First-principles data

Task: estimate the ωB97X-D3(BJ) result for gaseous ZrCl2(OtBu)⁺ (singlet, cation of: (tert-butoxo)dichlorozirconium).
Answer: Hirshfeld charge on the Zr atom 1.06 e, Hirshfeld charge on each Cl atom -0.08 e and Hirshfeld charge on the tert-butoxo ligand 0.10 e